Relaxed structures from a DFT study of Si on S's site in Zn4SeS3 (P-43m)

They can include metastable forms and reference structures, such as a clean host or a free molecule. Learned potentials proposed many of the starting structures, and made any amorphous part.

A periodic cell (S17Se6SiZn24, charge -2), relaxed in r2SCAN:
48
Lattice="-5.4591 -5.4591 5.4591 -5.4591 5.4591 5.4591 -5.4591 0 -10.9182" pbc="T T T"
Zn -6.847 -1.382 -9.52
Zn -6.815 1.412 -6.911
Zn -9.524 -1.422 -6.818
S -8.162 -2.754 -5.478
Se -5.478 -0.06 -5.416
S -8.21 2.706 -5.449
Zn -9.519 1.397 -4.057
Zn -9.559 -4.044 -4.019
Zn -12.268 -1.435 -4.023
Zn -6.902 -1.42 -4.03
Si -10.917 -2.743 -2.734
S -5.481 -2.729 -2.682
S -8.163 0.045 -2.709
S -2.729 -0.025 -2.734
S -10.916 2.728 -2.734
Zn -6.915 -4.069 -1.393
Zn -14.933 -1.421 -1.435
Zn -9.565 -1.435 -1.443
Zn -4.071 -1.394 -1.39
Zn -12.315 1.396 -1.414
Zn -6.839 1.427 -1.423
Zn -9.527 4.077 -1.408
S -8.163 -2.719 0.048
Se -10.899 0.043 0.025
Se -5.464 0.01 0.007
S -8.179 2.734 0
Zn -9.515 -4.085 1.366
Zn -12.31 -1.42 1.352
Zn -6.858 -1.398 1.428
Zn -9.545 1.441 1.415
Zn -4 1.388 1.385
Zn -6.845 4.066 1.381
S -10.893 -2.732 2.696
S -13.608 -0.06 2.718
S -2.767 -0.063 2.732
S -8.188 0.038 2.726
S -5.433 2.731 2.671
S -5.483 -2.731 2.755
Zn -9.519 -1.4 4.025
Zn -6.828 1.442 4.035
Zn -6.863 -4.084 4.084
S -8.213 -2.719 5.404
Se -10.91 0.011 5.443
Se -5.474 0.042 5.423
S -8.194 2.734 5.448
Se -5.438 5.4 5.407
Zn -9.536 1.429 6.874
S -8.214 0.043 8.158

A periodic cell (S17Se6SiZn24, atomic moments summing to 1.1 μB), relaxed in r2SCAN:
48
Lattice="-5.4591 -5.4591 5.4591 -5.4591 5.4591 5.4591 -5.4591 0 -10.9182" pbc="T T T"
Zn -6.866 -1.385 -9.504
Zn -7.02 1.442 -6.905
Zn -9.547 -1.435 -6.816
S -8.106 -2.722 -5.496
Se -5.464 0.063 -5.539
Se -10.915 -5.395 -5.39
Se -10.963 -0.062 -5.401
S -8.264 2.735 -5.436
Zn -6.802 -1.371 -4.098
Zn -9.35 -4.019 -4.028
Zn -9.551 1.379 -4.044
S -8.117 0.037 -2.769
Si -10.911 -2.735 -2.739
S -2.73 -0.01 -2.735
S -10.916 2.738 -2.735
Zn -6.823 -4.069 -1.41
Zn -9.342 -1.431 -1.445
Zn -4.057 -1.406 -1.407
Zn -12.28 1.378 -1.426
Zn -6.835 1.432 -1.407
Zn -9.509 4.077 -1.427
Se -10.869 -0.062 -0.068
S -8.117 -2.75 0.025
Se -5.472 -0.009 -0.011
S -8.188 2.738 -0.016
Zn -12.285 -1.438 1.348
Zn -9.502 -4.07 1.374
Zn -6.843 -1.391 1.429
Zn -9.516 1.384 1.365
Zn -4.094 1.388 1.401
Zn -6.861 4.051 1.401
S -10.896 -2.74 2.696
S -13.563 -0.045 2.715
S -8.19 0.01 2.727
S -2.807 -0.043 2.732
S -10.899 2.725 2.7
S -5.48 -2.738 2.755
S -5.474 2.723 2.75
Zn -9.535 -1.393 4.027
Zn -6.877 -4.069 4.075
Zn -6.86 1.384 4.087
Zn -4.114 4.089 4.091
S -8.259 -2.751 5.428
Se -10.907 -0.008 5.464
S -8.189 2.737 5.465
Zn -7.032 -1.434 6.9
Zn -9.542 1.433 6.861
S -8.257 0.036 8.22

A periodic cell (S17Se6SiZn24, charge +4), relaxed in r2SCAN:
48
Lattice="-5.4591 -5.4591 5.4591 -5.4591 5.4591 5.4591 -5.4591 0 -10.9182" pbc="T T T"
S -8.195 -0.066 -8.145
Zn -9.485 -1.454 -6.777
Zn -9.525 3.976 -6.796
Zn -7.097 1.092 -6.552
S -8.079 -2.765 -5.474
Se -5.348 -0.02 -5.472
S -8.21 2.67 -5.394
Se -10.89 5.441 -5.403
Se -10.996 -0.188 -5.252
Zn -9.109 -4.396 -4.306
Zn -6.716 -1.445 -4.051
Zn -9.508 1.346 -3.96
Zn -12.247 4.027 -3.961
Si -11.971 -1.826 -3.668
S -8.099 -0.056 -2.76
S -13.449 -0.242 -2.736
S -2.656 -0.019 -2.696
S -5.424 2.6 -2.746
S -10.852 2.704 -2.699
Zn -4.006 -1.392 -1.405
Zn -6.815 1.342 -1.358
Zn -12.171 1.373 -1.4
Zn -9.443 4.002 -1.381
Zn -9.111 -1.183 -1.099
Se -10.879 -0.098 0.01
Se -5.377 -0.02 0.03
S -8.125 2.685 0.017
S -8.051 -2.804 0.052
Zn -9.428 -4.115 1.409
Zn -12.25 -1.511 1.427
Zn -6.801 -1.371 1.426
Zn -9.492 1.387 1.382
Zn -4.063 1.357 1.49
Zn -6.854 3.961 1.486
S -10.818 2.704 2.746
S -13.521 -0.078 2.783
S -8.157 -0.016 2.762
S -5.434 2.667 2.81
S -5.508 -2.679 2.864
Zn -9.596 -1.444 3.847
Zn -12.231 1.418 4.006
Zn -6.82 -4.121 4.098
Zn -6.811 1.358 4.082
Se -10.853 -0.063 5.509
S -8.126 2.7 5.505
S -8.066 -2.677 5.644
Zn -8.353 -0.248 5.871
Zn -9.816 1.784 6.725

A periodic cell (S17Se6SiZn24, charge -1, atomic moments summing to 0.5 μB), relaxed in r2SCAN:
48
Lattice="-5.4591 -5.4591 5.4591 -5.4591 5.4591 5.4591 -5.4591 0 -10.9182" pbc="T T T"
Zn -6.853 -1.363 -9.498
Zn -9.509 -1.395 -6.837
Zn -6.917 1.528 -6.83
S -8.095 -2.721 -5.536
Se -5.477 0.016 -5.478
S -8.274 2.741 -5.395
Zn -9.465 -3.937 -4.11
Zn -6.85 -1.386 -4.063
Zn -9.544 1.358 -4.025
S -5.467 2.719 -2.766
Si -10.906 -2.729 -2.737
S -5.462 -2.727 -2.722
S -8.177 -0.013 -2.709
S -2.73 -0.031 -2.735
S -10.914 2.735 -2.736
Zn -6.867 -4.072 -1.406
Zn -9.466 -1.526 -1.354
Zn -4.059 -1.41 -1.389
Zn -12.282 1.358 -1.443
Zn -6.861 1.404 -1.424
Zn -9.519 4.099 -1.431
Se -16.358 0.007 -0.001
Se -10.879 -0.009 -0.007
Se -5.471 -0.005 -0.004
S -8.194 2.74 -0.025
S -8.109 -2.756 0.083
Zn -9.514 -4.084 1.387
Zn -12.321 -1.392 1.372
Zn -9.526 1.421 1.389
Zn -4.054 1.383 1.395
Zn -6.856 4.049 1.381
Zn -6.828 -1.393 1.451
S -13.627 0.008 2.699
S -8.187 0.026 2.727
S -2.747 0.007 2.748
S -5.456 2.724 2.713
S -5.448 -2.738 2.759
Zn -9.548 -1.393 4.004
Zn -6.863 -4.085 4.061
Zn -6.847 1.415 4.071
S -8.267 -2.759 5.369
Se -10.906 -0.002 5.453
Se -5.492 -0.02 5.466
S -8.18 2.739 5.476
Zn -6.921 -1.531 6.816
Zn -9.516 1.404 6.876
S -8.197 -0.012 8.16
Zn -9.526 -1.392 9.509

A periodic cell (S17Se6SiZn24, charge +1, atomic moments summing to 0.5 μB), relaxed in r2SCAN:
48
Lattice="-5.4591 -5.4591 5.4591 -5.4591 5.4591 5.4591 -5.4591 0 -10.9182" pbc="T T T"
Zn -6.884 -1.385 -9.474
Zn -7.148 1.513 -6.924
Zn -9.547 -1.451 -6.805
Se -5.433 0.19 -5.679
S -8.056 -2.706 -5.525
Se -10.951 -5.374 -5.358
S -8.308 2.758 -5.41
Se -10.967 -0.183 -5.272
Zn -6.76 -1.31 -4.165
Zn -9.298 -4.02 -4.102
Zn -9.555 1.359 -4.011
S -8.09 0.025 -2.784
Si -10.82 -2.745 -2.727
S -2.735 -0.007 -2.745
S -10.911 2.74 -2.736
Zn -9.477 4.093 -1.471
Zn -9.273 -1.414 -1.396
Zn -4.041 -1.414 -1.407
Zn -12.251 1.355 -1.44
Zn -6.825 1.437 -1.414
Se -10.842 -0.069 -0.076
S -8.068 -2.757 0.021
Se -5.481 -0.024 -0.028
S -8.187 2.751 -0.041
Zn -12.268 -1.433 1.343
Zn -9.475 -4.049 1.362
Zn -6.821 -1.39 1.442
Zn -9.48 1.393 1.359
Zn -4.166 1.38 1.412
Zn -6.867 4.037 1.408
S -10.879 2.764 2.647
S -10.891 -2.745 2.682
S -13.538 -0.013 2.688
S -8.182 -0.006 2.737
S -2.844 -0.025 2.737
S -5.473 -2.744 2.769
S -5.511 2.697 2.803
Zn -9.553 -1.39 4.02
Zn -12.229 1.408 4.019
Zn -6.891 -4.069 4.066
Zn -4.178 4.097 4.121
Zn -6.888 1.333 4.151
S -8.308 -2.789 5.428
Se -10.909 -0.015 5.469
S -8.19 2.727 5.496
Zn -7.177 -1.499 6.926
Zn -9.549 1.415 6.872
S -8.276 0.012 8.259

A periodic cell (S17Se6SiZn24, charge +1, atomic moments summing to 1.6 μB), relaxed in r2SCAN:
48
Lattice="-5.4591 -5.4591 5.4591 -5.4591 5.4591 5.4591 -5.4591 0 -10.9182" pbc="T T T"
Zn -6.978 1.303 -6.776
S -8.158 -2.718 -5.477
Se -10.912 -0.002 -5.461
Se -5.428 0.004 -5.472
S -8.216 2.736 -5.452
Zn -9.392 -4.16 -4.155
Zn -6.83 -1.403 -4.062
Zn -9.533 1.398 -4.042
S -8.152 0.016 -2.755
Si -10.915 -2.73 -2.736
S -2.729 -0.005 -2.733
S -10.915 2.734 -2.736
Zn -6.829 -4.056 -1.409
Zn -4.053 -1.399 -1.403
Zn -12.3 1.401 -1.427
Zn -6.833 1.416 -1.397
Zn -9.504 4.045 -1.413
Zn -9.386 -1.313 -1.319
S -8.153 -2.741 0.01
Se -10.92 -0.002 -0.008
Se -5.456 -0.005 -0.006
Se -0.027 -0.001 0.001
S -8.182 2.726 -0.012
Zn -9.497 -4.056 1.403
Zn -12.294 -1.429 1.389
Zn -6.84 -1.385 1.416
Zn -9.498 1.407 1.395
Zn -4.087 1.403 1.404
Zn -6.865 4.059 1.395
S -10.903 -2.738 2.715
S -5.471 -2.738 2.737
S -13.611 -0.023 2.732
S -8.188 -0.001 2.725
S -2.762 -0.021 2.72
S -10.904 2.728 2.718
S -5.474 2.726 2.733
Zn -9.537 -1.386 4.037
Zn -6.878 -4.056 4.05
Zn -4.081 -1.427 4.059
Zn -6.879 1.405 4.058
Zn -4.084 4.053 4.051
S -8.224 -2.741 5.441
Se -10.92 -0.006 5.458
S -8.192 2.728 5.462
Zn -6.989 -1.311 6.769
Zn -9.543 1.416 6.846
Zn -6.871 4.045 6.867
S -8.223 0.017 8.202

A periodic cell (S17Se6SiZn24, charge +3, atomic moments summing to 0.5 μB), relaxed in r2SCAN with forces of up to 0.10 eV/Å left:
48
Lattice="-5.4591 -5.4591 5.4591 -5.4591 5.4591 5.4591 -5.4591 0 -10.9182" pbc="T T T"
Zn -7.202 1.237 -6.916
S -8.059 -2.625 -5.596
Se -10.893 -0.01 -5.477
S -8.266 2.7 -5.525
Se -5.398 0.146 -5.434
Zn -9.158 -4.283 -4.603
Zn -6.938 -1.435 -3.957
Zn -9.539 1.357 -4.035
S -5.437 -2.676 -2.765
S -10.883 2.768 -2.79
S -8.245 -0.046 -2.704
S -2.689 -0.034 -2.702
S -5.485 2.711 -2.707
Si -10.263 -3.72 -1.784
Zn -12.253 1.407 -1.539
Zn -4.036 -1.387 -1.379
Zn -6.901 1.374 -1.389
Zn -6.758 -3.874 -1.297
Zn -9.586 3.961 -1.334
Zn -9.393 -1.397 -1.2
Se -10.951 0.026 -0.018
Se -5.476 0.003 -0.047
S -8.192 2.737 -0.014
S -8.056 -2.66 0.202
Zn -12.02 -1.775 1.046
Zn -4.134 1.43 1.319
Zn -9.505 1.417 1.405
Zn -6.853 4.081 1.371
Zn -6.764 -1.259 1.527
Zn -9.378 -3.999 1.572
S -2.836 -0.069 2.592
S -5.459 -2.744 2.731
S -8.207 0.055 2.746
S -5.484 2.719 2.676
S -14.047 0.47 2.964
Zn -6.849 -4.043 4.025
Zn -4.111 -1.417 4.001
Zn -9.551 -1.347 4.01
Zn -6.856 1.434 4.046
Zn -4.139 4.061 3.957
S -8.236 -2.747 5.383
Se -10.94 0.014 5.419
S -8.191 2.713 5.447
Se -5.478 5.451 5.428
Zn -7.219 -1.094 6.5
Zn -9.558 1.427 6.822
Zn -6.873 4.028 6.815
S -8.216 0.021 8.182

A periodic cell (S17Se6SiZn24, charge +3, atomic moments summing to 0.5 μB), relaxed in r2SCAN:
48
Lattice="-5.4591 -5.4591 5.4591 -5.4591 5.4591 5.4591 -5.4591 0 -10.9182" pbc="T T T"
Zn -6.869 -1.354 -9.499
S -8.159 0.078 -8.197
Zn -6.997 1.46 -6.734
S -8.166 -2.694 -5.491
Se -5.462 0.064 -5.532
S -8.363 2.678 -5.295
Zn -9.186 -4.359 -4.377
Zn -6.781 -1.372 -4.117
Zn -9.629 1.315 -3.937
S -8.094 0.034 -2.785
S -2.719 -0.012 -2.807
S -5.436 2.699 -2.767
S -10.954 2.744 -2.725
S -13.322 -0.408 -2.529
Si -11.614 -1.694 -1.865
Zn -4.035 -1.382 -1.481
Zn -6.785 1.408 -1.398
Zn -12.26 1.488 -1.373
Zn -9.557 4.065 -1.402
Zn -9.119 -1.246 -1.295
S -8.183 2.725 -0.072
S -8.119 -2.781 -0.006
Se -10.983 -0.174 -0.024
Se -5.438 -0.044 -0.04
Zn -9.515 -4.078 1.364
Zn -6.833 -1.384 1.379
Zn -4.1 1.367 1.377
Zn -6.867 4.057 1.352
Zn -12.417 -1.528 1.519
Zn -9.345 1.512 1.472
S -5.437 -2.709 2.724
S -8.17 -0.013 2.695
S -10.901 2.708 2.657
S -5.476 2.72 2.665
S -13.638 -0.001 2.759
Zn -6.86 -4.084 3.947
Zn -9.535 -1.406 3.956
Zn -4.013 -1.377 3.98
Zn -12.248 1.384 4.022
Zn -6.834 1.4 4
Zn -4.198 3.911 4.146
S -8.267 -2.829 5.327
Se -5.493 -5.426 5.431
Se -10.871 -0.039 5.43
Se -5.418 -0.006 5.401
S -8.119 2.776 5.398
Zn -7.178 -1.188 6.323
Zn -9.777 1.744 6.507

A periodic cell (S17Se6SiZn24, charge +3, atomic moments summing to 0.5 μB), relaxed in r2SCAN:
48
Lattice="-5.4591 -5.4591 5.4591 -5.4591 5.4591 5.4591 -5.4591 0 -10.9182" pbc="T T T"
Zn -7.191 1.055 -6.558
S -7.995 -2.818 -5.645
Se -5.404 0 -5.47
Se -10.907 -5.419 -5.392
Se -10.838 -0.27 -5.374
S -8.215 2.719 -5.449
Zn -9.364 -4.014 -4.189
Zn -6.685 -1.583 -4.177
Zn -9.549 1.439 -4.081
Zn -12.278 4.041 -4.065
Zn -4.039 1.337 -3.982
Si -10.15 -1.715 -3.515
S -8.41 -0.4 -2.932
S -10.87 2.711 -2.762
S -5.49 2.695 -2.767
S -2.73 -0.059 -2.686
Zn -12.196 1.285 -1.552
Zn -4.04 -1.441 -1.375
Zn -9.492 4.066 -1.449
Zn -6.624 1.663 -1.11
Zn -9.242 -1.249 -0.925
Se -5.495 -0.078 0.003
Se -10.953 -0.028 0.036
S -8.247 2.728 0.029
S -8.109 -2.855 0.095
Zn -12.359 -1.411 1.44
Zn -4.137 1.347 1.42
Zn -9.523 1.353 1.438
Zn -6.875 4.04 1.433
Zn -6.837 -1.442 1.47
S -5.481 -2.797 2.744
S -13.66 0.036 2.708
S -2.756 -0.042 2.692
S -8.195 -0.064 2.751
S -10.881 2.675 2.768
S -5.478 2.676 2.777
Zn -3.964 -1.581 3.935
Zn -9.567 -1.442 4.033
Zn -7.034 1.488 3.954
Zn -6.853 -4.128 4.062
Zn -12.275 1.332 4.058
Zn -4.15 4.042 4.109
S -8.276 -2.843 5.416
Se -10.924 -0.076 5.469
S -8.18 2.688 5.516
Zn -7.352 -1.226 6.63
Zn -9.584 1.374 6.847
S -8.279 -0.015 8.232

A periodic cell (S17Se6SiZn24, charge +2), relaxed in r2SCAN:
48
Lattice="-5.4591 -5.4591 5.4591 -5.4591 5.4591 5.4591 -5.4591 0 -10.9182" pbc="T T T"
Zn -6.899 -1.372 -9.415
Zn -7.045 1.51 -6.958
Zn -9.49 -1.528 -6.74
Zn -9.698 4.15 -6.663
Se -5.429 0.151 -5.675
S -7.944 -2.764 -5.529
S -8.319 2.705 -5.447
Se -10.989 -5.248 -5.208
Se -10.898 -0.622 -4.861
Zn -6.665 -1.344 -4.184
Zn -9.133 -4.044 -4.059
Zn -9.477 1.299 -3.975
Si -10.776 -2.374 -3.197
S -7.971 0.004 -2.788
S -10.891 2.694 -2.781
S -2.741 -0.015 -2.709
Zn -12.218 1.311 -1.494
Zn -9.494 4.053 -1.461
Zn -9.096 -1.375 -1.367
Zn -4.071 -1.414 -1.399
Zn -6.79 1.451 -1.386
Se -10.857 -0.201 -0.184
S -8.068 -2.818 0.023
Se -5.514 -0.057 0.001
S -8.196 2.72 -0.032
Zn -12.289 -1.499 1.323
Zn -9.515 1.323 1.292
Zn -9.501 -4.098 1.375
Zn -6.899 4.046 1.408
Zn -6.843 -1.428 1.45
Zn -4.219 1.315 1.467
S -10.848 2.703 2.642
S -10.893 -2.756 2.672
S -13.504 -0.073 2.71
S -8.231 -0.042 2.724
S -5.508 -2.72 2.835
S -2.861 -0.029 2.805
S -5.521 2.736 2.839
Zn -7.172 1.582 3.907
Zn -9.61 -1.397 4.041
Zn -12.209 1.382 4.013
Zn -6.934 -4.052 4.108
S -8.429 -2.833 5.438
Se -10.93 -0.018 5.493
S -8.224 2.742 5.549
Zn -9.628 1.435 6.904
Zn -7.542 -1.633 7.124
S -8.405 0.053 8.33

A periodic cell (S17Se6SiZn24, charge +2), relaxed in r2SCAN with forces of up to 0.21 eV/Å left:
48
Lattice="-5.4591 -5.4591 5.4591 -5.4591 5.4591 5.4591 -5.4591 0 -10.9182" pbc="T T T"
Zn -6.835 -1.348 -9.488
Zn -9.452 -1.49 -6.837
Zn -7.146 1.263 -6.716
S -7.92 -2.714 -5.589
Se -5.358 0.118 -5.624
S -8.279 2.773 -5.471
Se -10.936 -5.223 -5.275
Se -10.842 -0.43 -5.087
Zn -6.654 -1.358 -4.178
Zn -9.143 -3.935 -4.085
Zn -9.463 1.358 -4.036
Si -10.741 -2.196 -3.425
S -7.975 0.037 -2.829
S -10.857 2.734 -2.814
S -2.714 0.018 -2.735
Zn -12.202 1.353 -1.542
Zn -9.451 4.073 -1.506
Zn -4.034 -1.388 -1.427
Zn -6.768 1.467 -1.415
Zn -9.084 -1.27 -1.341
Se -10.845 -0.119 -0.186
S -8.162 2.752 -0.061
S -8.062 -2.771 -0.012
Se -5.471 -0.019 -0.03
Zn -12.26 -1.429 1.314
Zn -9.487 1.378 1.278
Zn -9.463 -4.035 1.379
Zn -6.819 -1.383 1.412
Zn -4.179 1.391 1.412
Zn -6.874 4.065 1.395
S -10.827 2.722 2.644
S -10.885 -2.715 2.65
S -13.515 -0.002 2.666
S -8.204 -0.007 2.69
S -2.818 -0.009 2.717
S -5.497 -2.691 2.783
S -5.494 2.746 2.818
Zn -7.081 1.528 3.947
Zn -9.59 -1.351 4.004
Zn -12.205 1.404 3.996
Zn -6.905 -4.024 4.079
Zn -4.208 4.188 4.179
S -8.385 -2.766 5.391
Se -10.919 0.007 5.468
S -8.184 2.767 5.509
Zn -9.616 1.484 6.851
Zn -7.492 -1.576 7.099
S -8.386 0.115 8.268

A periodic cell (S17Se6SiZn24, charge +1, atomic moments summing to 0.5 μB), relaxed in r2SCAN:
48
Lattice="-5.4591 -5.4591 5.4591 -5.4591 5.4591 5.4591 -5.4591 0 -10.9182" pbc="T T T"
Zn -7.233 1.528 -6.951
Se -5.443 0.226 -5.714
S -8.095 -2.714 -5.498
Se -10.959 -5.378 -5.359
S -8.337 2.758 -5.39
Se -10.983 -0.149 -5.299
Zn -6.79 -1.297 -4.178
Zn -9.316 -4.048 -4.066
Zn -9.594 1.374 -3.998
S -8.107 0.039 -2.797
S -2.748 -0.007 -2.75
S -10.942 2.75 -2.719
Si -10.829 -2.896 -2.582
Zn -9.483 4.092 -1.47
Zn -9.287 -1.394 -1.415
Zn -4.06 -1.413 -1.417
Zn -12.273 1.371 -1.413
Zn -6.837 1.443 -1.416
Se -10.852 -0.068 -0.077
S -8.078 -2.745 0.011
Se -5.494 -0.021 -0.033
S -8.202 2.751 -0.039
Zn -12.262 -1.445 1.338
Zn -9.477 -4.046 1.351
Zn -6.836 -1.386 1.44
Zn -1.447 -1.381 1.437
Zn -9.498 1.39 1.361
Zn -4.179 1.374 1.413
Zn -6.877 4.044 1.402
S -10.897 2.774 2.632
S -10.888 -2.75 2.683
S -2.885 -0.054 2.739
S -13.524 -0.035 2.689
S -8.195 -0.002 2.738
S -5.499 -2.755 2.764
S -5.522 2.703 2.791
Zn -9.551 -1.396 4.026
Zn -12.237 1.415 4.018
Zn -6.904 -4.078 4.067
Zn -4.119 -1.47 4.115
Zn -6.896 1.344 4.141
Zn -4.193 4.089 4.125
S -8.3 -2.792 5.449
Se -10.913 -0.013 5.465
S -8.209 2.73 5.488
Zn -7.184 -1.415 6.878
Zn -9.56 1.415 6.873
S -8.285 0.013 8.276

A periodic cell (S17Se6SiZn24, charge +1, atomic moments summing to 0.5 μB), relaxed in r2SCAN:
48
Lattice="-5.4591 -5.4591 5.4591 -5.4591 5.4591 5.4591 -5.4591 0 -10.9182" pbc="T T T"
Zn -7.088 1.387 -6.888
S -8.074 -2.733 -5.56
Se -5.457 0.057 -5.588
S -8.305 2.724 -5.463
Se -10.969 -5.287 -5.271
Zn -6.766 -1.403 -4.159
Zn -9.598 1.36 -4.088
Zn -9.18 -3.976 -4.004
Si -11.052 -2.976 -2.986
S -8.125 0.001 -2.853
S -10.926 2.731 -2.779
S -5.445 2.684 -2.792
S -2.745 -0.034 -2.746
Zn -12.287 1.363 -1.506
Zn -9.511 4.052 -1.465
Zn -4.076 -1.429 -1.427
Zn -6.847 1.401 -1.443
Zn -9.172 -1.297 -1.317
Se -10.91 -0.127 -0.147
S -8.206 2.706 -0.058
S -8.115 -2.814 -0.019
Se -5.499 -0.033 -0.033
Zn -12.291 -1.501 1.322
Zn -9.519 1.342 1.315
Zn -9.514 -4.106 1.367
Zn -6.853 -1.421 1.411
Zn -1.466 -1.396 1.421
Zn -4.163 1.392 1.407
Zn -6.891 4.023 1.38
S -5.514 -2.774 2.741
S -13.527 -0.09 2.69
S -2.876 -0.061 2.728
S -8.213 -0.022 2.69
S -10.895 2.693 2.651
S -5.51 2.746 2.781
Zn -9.575 -1.398 3.992
Zn -12.245 1.349 4.004
Zn -6.929 -4.075 4.063
Zn -4.139 -1.472 4.092
Zn -6.905 1.368 4.061
Zn -4.163 4.134 4.128
S -8.326 -2.772 5.405
Se -5.549 -0.087 5.498
Se -10.925 -0.037 5.457
S -8.21 2.724 5.455
Zn -7.115 -1.421 6.836
Zn -9.572 1.419 6.835
S -8.296 0.014 8.208

A periodic cell (S35Se12SiZn48, charge -2), relaxed in r2SCAN:
96
Lattice="5.4591 10.9182 5.4591 5.4591 5.4591 -10.9182 -5.4591 10.9182 -5.4591" pbc="T T T"
Zn 1.37 17.81 -14.937
S 0.011 13.654 -13.643
Zn 1.408 15.012 -12.312
Zn 4.018 17.777 -12.317
S 2.726 13.647 -10.922
Se -0.017 16.328 -10.874
Se 5.452 16.373 -10.918
S 2.76 19.116 -10.876
Se 5.46 21.852 -10.911
Zn 1.397 17.767 -9.555
Zn 4.105 9.463 -9.461
Zn 1.401 12.331 -9.517
Zn 6.851 12.277 -9.524
Zn -1.397 14.959 -9.486
Zn 4.055 14.962 -9.527
Zn 6.854 17.759 -9.513
Zn 4.058 20.433 -9.515
S 0.023 8.178 -8.195
Si 5.462 8.163 -8.187
S 2.701 10.96 -8.201
S 0.005 13.633 -8.184
S 5.453 13.635 -8.194
S 2.73 16.365 -8.192
S 8.185 16.364 -8.19
S 5.451 19.092 -8.195
S 8.182 21.839 -8.187
S 2.738 21.853 -8.177
Zn 4.104 6.891 -6.887
Zn 1.457 9.514 -6.863
Zn 6.814 9.468 -6.912
Zn -1.378 12.3 -6.867
Zn 4.064 12.277 -6.854
Zn 1.392 14.968 -6.87
Zn 6.849 14.954 -6.866
Zn 4.065 17.751 -6.87
Zn 1.391 20.434 -6.881
Zn 6.846 20.413 -6.876
Zn 4.068 23.256 -6.851
Zn 9.528 17.766 -6.828
Se 0.016 10.899 -5.469
S -2.687 13.63 -5.507
S 2.717 13.641 -5.46
Se -0.012 16.366 -5.476
Se 5.463 16.365 -5.458
S 2.733 19.101 -5.48
S 8.157 19.105 -5.506
Se 5.466 21.839 -5.471
S 2.694 8.172 -5.406
Se 5.483 10.955 -5.416
S 8.192 13.655 -5.448
Zn -1.385 9.501 -4.072
Zn 4.057 9.523 -4.092
Zn 1.382 12.313 -4.055
Zn -1.445 14.978 -4.058
Zn 4.046 14.965 -4.075
Zn 9.529 15.008 -4.053
Zn 1.404 17.749 -4.093
Zn 6.912 17.761 -4.06
Zn 4.085 20.414 -4.081
Zn 1.397 6.854 -4.032
Zn 6.847 12.349 -4.03
S 0.024 19.097 -2.776
S 0.002 2.724 -2.724
S 2.721 5.446 -2.72
S -0.001 8.19 -2.733
S 5.458 8.187 -2.74
S -2.682 10.867 -2.74
S 2.712 10.915 -2.724
S -0.014 13.65 -2.728
S 5.417 13.651 -2.701
S 8.151 16.319 -2.71
S -2.688 16.43 -2.716
S 2.725 16.368 -2.733
S 2.752 21.811 -2.747
Zn 1.393 4.058 -1.352
Zn -1.396 6.879 -1.407
Zn 4.05 6.858 -1.419
Zn 1.384 9.512 -1.401
Zn 4.032 12.3 -1.393
Zn 1.377 14.975 -1.4
Zn 6.837 14.959 -1.392
Zn -1.382 17.812 -1.407
Zn 4.081 17.762 -1.414
Zn 1.401 20.412 -1.431
Se -0.029 5.488 -0.028
S 2.724 8.185 -0.008
Se 5.459 10.914 0.002
S 2.715 13.645 0.006
S 8.178 13.637 0.016
Se 5.449 16.366 0.019
S 2.743 19.087 -0.022
Se 0.024 21.788 -0.043
Zn 4.046 9.508 1.389
Zn 6.864 12.307 1.419
Zn 4.048 14.968 1.413
Zn 1.41 17.785 1.405
